Calculated properties

| compound | symmetry | system | method | remark | result |
|---|---|---|---|---|---|
| corundum-type In2O3 | R-3c | Sr substituting for In, 1 in 16 | GGA-PBEsol | - | total spin magnetic moment of the cell 1 μB; largest local spin magnetic moment μ<sub>spin</sub> 0.111 μB |
| tungsten trioxide (WO<sub>3</sub>) | P4/nmm | point defect Li<sub>W</sub>, 1 in 8 | GGA-PBEsol | doubtful: the cell isn't fully relaxed | total spin magnetic moment of the cell 0.814 μB; largest local spin magnetic moment μ<sub>spin</sub> 0.079 μB |
| CoTa<sub>2</sub>Ti<sub>2</sub> | I4/mmm | point defect Co<sub>Ta</sub> (q = 0), 25-atom cell | WC | doubtful | total spin magnetic moment of the cell 1.231 μB |
| monoclinic lanthanum tantalate | - | point defect Sn<sub>Ta</sub>, 25% Sn | GGA-PBEsol | - | total spin magnetic moment of the cell 0.953 μB; largest local spin magnetic moment μ<sub>spin</sub> 0.145 μB |
| Zn<sub>2</sub>CdMg<sub>3</sub>S<sub>6</sub> | R3m | point defect V<sub>Mg</sub> (q = 0) (site 2 of 3), 48-atom cell | r²SCAN | - | total spin magnetic moment of the cell 1.941 μB; largest local spin magnetic moment μ<sub>spin</sub> 0.412 μB |
| barium nickelate (BaNiO3) | P63mc | substitutional Ag on the Ni site (Ag_{Ni}), substituted fraction x = 1/6 | optB86b-vdW | - | total spin magnetic moment of the cell 0.999 μB; largest local spin magnetic moment μ<sub>spin</sub> 0.287 μB |
| wurtzite zinc sulfide | - | point defect Na<sub>Zn</sub>, 1 in 18 | r²SCAN+D3(BJ) | doubtful | total spin magnetic moment of the cell 0.248 μB; largest local spin magnetic moment μ<sub>spin</sub> 0.028 μB |
| GaNiTa | F-43m | point defect Ta<sub>Ga</sub> (q = 0), 24-atom cell | BEEF-vdW | - | total spin magnetic moment of the cell 1.969 μB; largest local spin magnetic moment μ<sub>spin</sub> 0.570 μB |
| zircon-type scandium vanadate | I4<sub>1</sub>/amd | point defect Pb<sub>Sc</sub>, 12.5% Pb | GGA-PBEsol | - | total spin magnetic moment of the cell 1 μB; largest local spin magnetic moment μ<sub>spin</sub> 0.202 μB |
| CrRb<sub>3</sub>H<sub>6</sub> | Fm-3m | point defect Sr<sub>Rb</sub> (12-fold site), 1 in 12 | r²SCAN | doubtful: the moment doesn't fit the electron count, so bands are partly filled on this k-mesh | total spin magnetic moment of the cell 11.75 μB; largest local spin magnetic moment μ<sub>spin</sub> 2.332 μB |
| ordered In<sub>0.4</sub>Ga<sub>0.6</sub>N | Imm2 | point defect V<sub>Ga</sub> (q = 0) (site 2 of 2), 30-atom cell | r²SCAN | - | total spin magnetic moment of the cell 3 μB; largest local spin magnetic moment μ<sub>spin</sub> 0.657 μB |
| FeLa<sub>2</sub>LiO<sub>6</sub> | R-3 | point defect Ca<sub>La</sub>, 1 in 8 | r²SCAN | not the ground state | total spin magnetic moment of the cell 13 μB; largest local spin magnetic moment μ<sub>spin</sub> 2.421 μB |
| tantalum pentoxide (Ta<sub>2</sub>O<sub>5</sub>) | Cmmm | point defect Ir<sub>Ta</sub>, 1 in 8 | r²SCAN+D3(BJ) | - | total spin magnetic moment of the cell 2 μB |
| CoBaSe<sub>2</sub>O<sub>8</sub> | R-3 | point defect S<sub>O</sub> (4-fold site), 1 in 24 | BEEF-vdW | - | total spin magnetic moment of the cell 9 μB; largest local spin magnetic moment μ<sub>spin</sub> 2.628 μB |
| Pb<sub>7</sub>Se<sub>4</sub>Te<sub>3</sub> | Cm | point defect Se<sub>Pb</sub> (q = 0) (site 2 of 7), 42-atom cell | r²SCAN | - | total spin magnetic moment of the cell 2 μB; largest local spin magnetic moment μ<sub>spin</sub> 0.616 μB |
| Cr<sub>2</sub>Ag<sub>2</sub>SiS<sub>6</sub> | C2/m | point defect P<sub>S</sub> (3-fold site), 1 in 18 | r²SCAN+rVV10 | not the ground state | total spin magnetic moment of the cell 17 μB; largest local spin magnetic moment μ<sub>spin</sub> 2.845 μB |
| ordered In<sub>1.5</sub>Al<sub>1.5</sub>BN<sub>4</sub> | Cmm2 | point defect Pb<sub>In</sub> (site 2 of 2), 1 in 6 | optB86b-vdW | doubtful | total spin magnetic moment of the cell 0.498 μB; largest local spin magnetic moment μ<sub>spin</sub> 0.076 μB |
| GaPSe<sub>4</sub> | P-42c | point defect As<sub>Se</sub>, 1 in 32 | rVV10 | - | total spin magnetic moment of the cell 1 μB; largest local spin magnetic moment μ<sub>spin</sub> 0.143 μB |
| VHf<sub>2</sub>NaF<sub>11</sub> | C2/m | point defect Vac<sub>F</sub> (q = 0) (site 1 of 5), 30-atom cell | WC | - | total spin magnetic moment of the cell 7 μB; largest local spin magnetic moment μ<sub>spin</sub> 2.748 μB |
| AuK<sub>2</sub>Sb | Cmcm | point defect K<sub>i</sub> (q = 0), 32-atom cell | r²SCAN | doubtful: the moment doesn't fit the electron count, so bands are partly filled on this k-mesh | total spin magnetic moment of the cell 0.501 μB; largest local spin magnetic moment μ<sub>spin</sub> 0.060 μB |
| SrGa2O4 | Ama2 | N substituting for O (site 1 of 3), 1 in 24 | BLYP+D3(BJ) | - | total spin magnetic moment of the cell 1 μB; largest local spin magnetic moment μ<sub>spin</sub> 0.822 μB |
| reznitskyite (VMgCaO<sub>4</sub>F) | - | point defect Ag<sub>Ca</sub>, 1 in 4 | r²SCAN+D3(BJ) | - | total spin magnetic moment of the cell 1 μB; largest local spin magnetic moment μ<sub>spin</sub> 0.486 μB |
| MnTiF6 | Fm-3m | O substituting for F, 1 in 24 | BEEF-vdW | - | total spin magnetic moment of the cell 19 μB; largest local spin magnetic moment μ<sub>spin</sub> 4.577 μB |
| Pd<sub>12</sub>FeTi<sub>3</sub> | P-6m2 | point defect B<sub>i</sub> (q = 0), 48-atom cell | r²SCAN+rVV10 | doubtful | total spin magnetic moment of the cell 13.3 μB |